1. Hf0.75Zr0.25O2:Al (Pca2₁, 12.5% cation-site substitution, 3.12% of O sites vacant for charge balance), stress-free, one quasi-random Hf21Zr7Al4O62 cell, single domain, axis 1 the long one and 3 along the polarization as counted from fluorite: r²SCAN (remark: not checked against measurements) stiffness tensor element c44 80 GPa, stiffness tensor element c55 31 GPa, stiffness tensor element c66 83 GPa
2. a-In–Ga–Zn–O with cation ratio In:Ga:Zn = 10:1:1, O atom (bonded to 4 In at 2.14 to 2.23 Å), defect-free, quenched sample 4: r²SCAN (remark: such values missed their lab check; a learned potential made the glass) C_Q(¹⁷O) 1.35 MHz, ηQ 0.70
3. polar orthorhombic (Pca21) ZrO2 with Ca on 3.12% of the cation sites and compensating vacancies on 1.56% of the O sites, (001) film at +2% biaxial strain, one quasi-random Zr31CaO63 cell: r2SCAN+rVV10 average Bader charge per Ca atom 1.59 e, average Bader charge per Zr atom 2.69 e, average Bader charge per O atom -1.35 e
4. the gas-phase reaction AlH2(iPr) → AlH3 + propene: ωB97M-V//PBE0-D3(BJ) (remark: this method missed its lab check) one-step enthalpic barrier at 298 K 114.2 kJ mol⁻¹, one-step free-energy barrier, ΔG‡, at T = 298 K and p = 1 bar 119 kJ mol⁻¹, one-step free-energy barrier, ΔG‡, at T = 500 K and p = 1 bar 121 kJ mol⁻¹, one-step free-energy barrier, ΔG‡, at T = 700 K and p = 1 bar 123 kJ mol⁻¹
5. tetragonal PbTiO3(001) film (space group P4mm) between two short-circuited RuO2-terminated SrRuO3(001) electrodes, 17 cation planes thick, ending in PbO, at -2% biaxial strain, cubic perovskite SrRuO3 strained to fit the film, abrupt single-domain model: PBEsol with a finer k-mesh on r2SCAN+rVV10 geometries (remark: the same calculation in r2SCAN+rVV10 missed its lab check; sensitive to spin; carriers spilled into the film in r2SCAN+rVV10, so barriers and fields reflect a pinned band edge, not the interface; includes any change in the interface's bonding) electron barrier change ΔΦn upon polarization switching (away from the electrode minus toward it) 1.42 eV
6. freestanding (100) film of cubic-phase CeO2 (fluorite, space group Fm-3m) with a thickness of 6 cation layers, with 3 H2O taken up on each face per 29 Å² cell: r2SCAN+rVV10 (remark: not checked against measurements; some molecules are loosely bound and turn easily; sensitive to the arrangement of H) cation interlayer relaxation Δd_1,2 vs. bulk (counted from the higher-E_vac surface) 0.0 %, cation interlayer relaxation Δd_2,3 vs. bulk (counted from the higher-E_vac surface) 0.0 %, cation interlayer relaxation Δd_3,4 vs. bulk (counted from the higher-E_vac surface) 0.0 %, cation interlayer relaxation Δd_4,5 vs. bulk (counted from the higher-E_vac surface) 0.0 %, cation interlayer relaxation Δd_5,6 vs. bulk (counted from the higher-E_vac surface) 0.0 %
7. Si substituting for one Ni atom at a depth of 2.1 Å in Al/Ni-terminated NiAl(110): r2SCAN+rVV10 on rescaled rev-vdW-DF2 geometries (remark: the same calculation in rev-vdW-DF2 missed its lab check on pure metals) formation energy of substitutional Si on the Ni site, referenced to solid Si and ferromagnetic solid Ni 1.63 eV, E_seg (vs. equivalent site 4.2 Å deep, negative when this site is preferred) -0.59 eV
8. surface reaction Si2H6* + Cl* ⟶ SiH3SiH2* + HCl* on the Cu(111) slab: harmonic transition-state theory on RPBE//rev-vdW-DF2 (remark: an adsorbate has partly split) log10(kf/s⁻¹) at 200 °C, per site at unit coverages 2.7, log10(kf/s⁻¹) at 300 °C, per site at unit coverages 4.5, log10(kf/s⁻¹) at 400 °C, per site at unit coverages 5.8
9. Ti(OH)3-NHTi(OH)3 + H3PO4 reaction in water (Ti–N cleavage, cluster model of an oxidized Ti nitride surface), 3 further explicit waters, etchant at 1 mol/L, a path on which the metal first binds the new group: LC-ωPBE-D3(BJ)/SMD//B3LYP-D4 (remark: this method missed its lab check; includes the metal's uptake of water; the metal may hold too few waters; forms with a further bridge, which can be much lower, were left out) Gibbs free energy of association of the separated reactants into the reactant complex at 25 °C -18.9 kJ mol⁻¹, ΔG of TS1 for Ti-O bond formation at 25 °C with respect to the separate reactants -6.6 kJ mol⁻¹, Gibbs free energy of the intermediate (bond intact, new non-water ligand on the metal) relative to the separated reactants at 25 °C -60.6 kJ mol⁻¹, ΔG(isolated reactants → transition state 2) for cleavage of the Ti–N bond at 25 °C -19.8 kJ mol⁻¹, Gibbs energy ΔG of the post-reactive complex relative to the reactants at infinite separation (25 °C) -81.9 kJ mol⁻¹
10. elementary step *Al(acac)Cl → *AlCl + *acac over Al/Ir-terminated IrAl(110), acac: acetylacetonate: r2SCAN+rVV10//rev-vdW-DF2 (remark: this method puts whole depositions too far uphill) reaction energy with each species adsorbed separately 0.94 eV
11. amorphous SiO2 with 4.1 OH/nm², reaction O-H* + HfCl4 → O-HfCl3* + HCl at a full inhibitor layer of butanoic acid (bound by nPrCOOH + OH* → C4H7O2* + H2O; 3.4 per nm²), 1.45 nm² cell, gas at 10 Pa: transition-state theory on ωB97M-V//r2SCAN+rVV10 (remark: not checked against measurements; from a constrained structure, not a true saddle; one patch of a glass that a learned potential made; the slab has a lower form; with estimated vibrations) base-10 logarithm of the unimolecular rate constant from the adsorbed state in s⁻¹ at 250 °C -6.4
12. Ta(NtBu)(NEt2)3 adsorbed on bare bixbyite Y2O3(111), coverage 0.52 per nm², intact: r2SCAN+rVV10 minimum N-Y distance between adsorbate N and surface Y 2.51 Å, minimum Ta-O distance between adsorbate Ta and surface O 2.19 Å, largest adsorption-induced change in Ta-N bond length 0.185 Å, largest adsorption-induced change in C-H bond length 0.022 Å, largest adsorption-induced change in C-N bond length 0.022 Å
13. polar-oriented Al0.25Ga0.75N with SiO2 overlayers, Ga atom (bonded to 1 O at 1.83 Å and 3 N at 1.99 to 2.01 Å; 0.5 Å into the Al0.25Ga0.75N from the interface at the metal face (0001) of Al0.25Ga0.75N) in a stack: r2SCAN ΔSCF on HSE06 geometries (remark: atoms' shifts narrowly missed their lab check; one small model of the interface) Ga 2p XPS peak shift toward higher binding energy from the average position inside the Al0.25Ga0.75N 0.23 eV
14. the aqueous half-reaction [Au(C2O4)(OH)(H2O)] + 2 e⁻ ⇌ [Au(C2O4)(OH)]²⁻ + H2O, ligand, in any protonation state: oxalate: ωB97M-V/SMD//B3LYP-D4 with no outer waters and a literature proton hydration energy (remark: this method missed its lab check; the method's mean absolute error on like measurements is 0.49 V) standard half-cell reduction potential versus SHE 1.12 V
15. AlAs [F-43m], Zr on Al's site at the intrinsic stacking fault on (111), charge +1: PBEsol on r2SCAN geometries (remark: not checked against measurements) dopant segregation energy at the site closest to the fault plane, taken from the side of the polar fault with the lower dopant energy, negative values meaning segregation is favored -0.075 eV
16. trigonal tellurium, Cl at a substitutional site: r2SCAN+rVV10 with HSE06 band edges (remark: an unsure finite-size correction; a charge may not be stable; this method missed its lab check on levels) ZPL (h⁺ capture at q = 0) 0.40 eV, relaxation energy for hole capture in charge state 0 0.24 eV, mean phonon energy Eph for capture of a hole by the 0 charge state 9 meV, Huang–Rhys factor (lower bound) for hole capture in the 0 charge state 25.7, classical NMP hole-capture barrier (initial charge state 0) 0.03 eV
17. L12 NbRh3: PBEsol + Boltzmann transport (remark: the same calculation in r2SCAN missed its lab check) resistivity due to electron-phonon scattering at 295 K 8.01 micro-ohm cm, resistivity due to electron-phonon scattering at 373 K 10.4 micro-ohm cm, resistivity due to electron-phonon scattering at 673 K 19.3 micro-ohm cm
18. hydroxylated m-ZrO2(-111) slab carrying 4.5 bridging OH per nm², reaction O-H* + HfCp2Me2 → O-Hf(C5H5)Me2* + CpH (HfCp2Me2 = bis(cyclopentadienyl)dimethylhafnium), 1.33 nm² cell, gas at 10 Pa: transition-state theory on optB88-vdW//r2SCAN+rVV10 (remark: r2SCAN+rVV10 missed its lab check on sticking probabilities; a lower path may exist; includes a rearrangement of the surface; with estimated vibrations) base-10 logarithm of the unimolecular rate constant from the adsorbed state in s⁻¹ at 250 °C 5.1
19. the gas-phase reaction WCl5 → WCl4 + Cl: optB88-vdW//PBE0-D3(BJ) (remark: spin-orbit coupling is treated only roughly) ΔH_rxn at 298 K 297.5 kJ mol⁻¹
20. 2H-WS2 (P63/mmc) with 6.25% of the S atoms replaced by Cl (2.3×10²¹ cm⁻³), bulk layered crystal, periodic array of neutral dopants, at the undoped r2SCAN+rVV10 lattice, no spin-orbit coupling: LAK on r2SCAN+rVV10 geometries (remark: not checked against measurements; one dopant per cell can't show mixed charge states; dopant states pin the Fermi level, so the carrier count is an estimate) number of free electrons donated by each dopant atom 0.81
21. oxygen vacancy in amorphous In2O3, mean over samples: r2SCAN + transition-state theory (remark: a learned potential made the glass; not checked against measurements) log10 of the defect diffusion coefficient in cm²/s at 100 °C, with the Fermi level at the CBM and trapping at charge 0 -16.1, log10 of the defect diffusion coefficient in cm²/s at 200 °C, with the Fermi level at the CBM and trapping at charge 0 -13.0, log10 of the defect diffusion coefficient in cm²/s at 300 °C, with the Fermi level at the CBM and trapping at charge 0 -11.0, log10 of the defect diffusion coefficient in cm²/s at 400 °C, with the Fermi level at the CBM and trapping at charge 0 -9.6
22. GeSi3 [P-4m2], Ba on Ge's site, an ordered alloy: r2SCAN with HSE06 band edges (remark: this method missed its lab check on levels) ZPL (h⁺ capture at q = -1) 0.60 eV, relaxation energy for hole capture in charge state -1 0.09 eV, mean phonon energy Eph for capture of a hole by the -1 charge state 29 meV, Huang–Rhys factor (lower bound) for hole capture in the -1 charge state 3.1, classical NMP hole-capture barrier (initial charge state -1) 0.73 eV, emission linewidth at 300 K for hole capture by the -1 charge state 0.17 eV
23. appearance of Cl⁺ from gaseous MoCl4I under electron impact (co-products: MoCl3I + 2 e⁻): r2SCAN-D4//ωB97X-D3(BJ) (remark: not checked against measurements) 0 K thermochemical threshold energy 15.14 eV
24. Na3Cu4S4 [Pbam], r2SCAN structure, axes c < a < b: GGA-PBEsol Sharvin conductance per unit area through the (001) plane 0.364 ×10¹⁵ S/m², Sharvin conductance per unit area through the (100) plane 0.0356 ×10¹⁵ S/m², Sharvin conductance per unit area through the (010) plane 0.0288 ×10¹⁵ S/m², Sharvin conductance per unit area through the (110) plane 0.0351 ×10¹⁵ S/m², Sharvin conductance per unit area through the (101) plane 0.324 ×10¹⁵ S/m², Sharvin conductance per unit area through the (011) plane 0.353 ×10¹⁵ S/m²